{"compound": "Pt₂AgTe₃", "space_group": "#164", "system": "neutral platinum interstitial (Ptᵢ), supercell size: 36 atoms, reference: pure elements", "method": "HSE06", "remark": "doubtful: it includes the strain energy of another functional's geometry", "formation enthalpy [eV]": 0.72}
{"compound": "Mg2SeTe", "space_group": "R-3m", "system": "(11-20) surface, 8.0 Å film", "method": "SCAN", "remark": "doubtful: it includes the strain energy of another functional's geometry", "γ_surf [J/m2]": 0.55}
{"compound": "CaLa₂ZrO₆", "space_group": "#146", "system": "substitutional hafnium on the lanthanum site (Hf(La)) (site 2 of 2), site fraction 1/6", "method": "r2SCAN", "total spin moment m_s of the cell [μB]": 1, "highest spin magnetic moment among all atomic sites [μB]": 0.347}
{"compound": "MgLaSc₂Pd₄", "space_group": "#166", "system": "substitutional titanium on the scandium site (Ti(Sc)), site fraction 1/8", "method": "r2SCAN", "unit-cell parameter a [Å]": 4.535, "unit-cell parameter c [Å]": 26.52, "mean dopant-site bond length (CN = 7) [Å]": 2.674, "relative change in volume per atom [%]": -0.670}
{"compound": "Ge3SSeTe", "space_group": "P1", "method": "HSE12s", "calculated widest DOS gap near the Fermi level E_F [eV]": 0.514, "calculated HOMO-LUMO gap [eV]": 0.514}
{"compound": "VCrMnGe", "space_group": "#216", "system": "neutral vanadium on the manganese site, supercell size: 32 atoms, reference: pure elements", "method": "r2SCAN+rVV10", "remark": "doubtful: it includes the strain energy of another functional's geometry", "formation enthalpy [eV]": -0.24}
{"compound": "Ru2As3P", "space_group": "Pm", "system": "Pb substituting for P, 1 in 4", "method": "r2SCAN", "unit-cell parameter a [Å]": 5.449, "lattice constant b [Å]": 3.001, "unit-cell parameter c [Å]": 6.184, "mean dopant-site bond length (CN = 4) [Å]": 2.652, "relative change in volume per atom [%]": 3.532}
{"compound": "clinopyroxene CaFeGe₂O₆", "method": "PBEsol+DMFT", "calculated band gap [eV]": 1.53}
{"compound": "Ti11NbNi12Ag6", "space_group": "Amm2", "method": "rev-vdW-DF2", "DOS within ~0.4 eV of E_F [states/eV per atom]": 0.849}
{"compound": "TiRhCoZn", "space_group": "#216", "method": "r2SCAN", "unit-cell parameter a [Å]": 5.911, "calculated density [g/cm3]": 8.845, "nearest-neighbor distance averaged over all atoms [Å]": 2.560, "shortest interatomic contact [Å]": 2.560}
{"compound": "KCd₂Zn₂As₃", "space_group": "#166", "method": "r2SCAN", "ΔE_f [eV atom⁻¹]": -0.37}
{"compound": "pyrite-type palladium dinitride", "system": "(001) surface, d_slab = 7.3 Å", "method": "HISS", "valence band maximum below the vacuum level [eV]": 4.63}
{"compound": "AgAuPdSn", "space_group": "#156", "system": "(112̄0) surface, d_slab = 6.2 Å", "method": "r2SCAN", "γ_surf [J/m2]": 0.69}
{"compound": "AlSc4N5", "space_group": "R-3m", "method": "LDA", "calculated HOMO-LUMO gap [eV]": 0.043}
{"compound": "Sr2SiO4", "space_group": "Fddd", "system": "(010) surface, 7.6 Å film", "method": "r2SCAN+D3(BJ)-ATM", "γ_surf [J/m2]": 1.38}
{"compound": "Zr₂Sn", "space_group": "#62", "system": "(001) surface, d_slab = 18.2 Å", "method": "LDA", "DOS within ~0.2 eV of E_F [states/eV per atom]": 1.003}
{"compound": "RhNi₄Al₅", "space_group": "#123", "method": "PBEsol", "remark": "without LO-TO splitting", "maximum zone-center phonon frequency (no LO-TO splitting) [cm⁻¹]": 384}
{"compound": "YZr₂Zn₉", "space_group": "#12", "system": "substitutional niobium on the zirconium site (Nb(Zr)), site fraction 1/6", "method": "PET-OMat-S (machine-learned potential)", "substitution energy [eV]": 0.64}
{"compound": "Cu₃SbS₄", "space_group": "#31", "system": "substitutional magnesium on the copper site (Mg(Cu)) (site 1 of 2), site fraction 1/12", "method": "optPBE-vdW", "remark": "doubtful: it includes the strain energy of another functional's geometry", "substitution energy [eV]": -2.06}
{"compound": "ZrMoO4", "space_group": "I41/amd", "method": "r2SCAN", "calculated band gap [eV]": 1.72}
{"compound": "CsBaIrH₆", "space_group": "#216", "system": "(110) surface, d_slab = 11.7 Å", "method": "WC", "conduction band minimum below the vacuum level [eV]": 1.37}
{"compound": "SrInP", "space_group": "#129", "system": "(100) surface, d_slab = 6.4 Å", "method": "PBEsol", "γ_surf [J/m2]": 0.82}
{"compound": "Co₄PtAl₅", "space_group": "#123", "system": "neutral cobalt on the aluminum site (Co(Al)) (site 3 of 3), supercell size: 40 atoms, reference: pure elements", "method": "MACE-MPA-0 (machine-learned potential)", "formation enthalpy [eV]": 1.69}
{"compound": "Pt₃CuAl₆", "space_group": "#156", "method": "PBEsol", "remark": "without LO-TO splitting", "maximum zone-center phonon frequency (no LO-TO splitting) [cm⁻¹]": 386}